SiO2(101) (α-cristobalite, 4.9 single silanols/nm²), band of the Hf-O stretch of O bonded to C and Hf (mixed with the O-C stretch of CH3 bonded to O; 2 modes per cell) at the reacting site before the step O-Hf(OMe)3* + H2S → O-Hf(OMe)2(SH)* + MeOH (earlier: Hf(OMe)4 monomer binds at O-H and loses OMe as MeOH), 1.6 nm² cell | rev-vdW-DF2 (remark: not checked against measurements; less sure, as it couples to atoms that were held) | out-of-plane IR intensity per cell 23 km/mol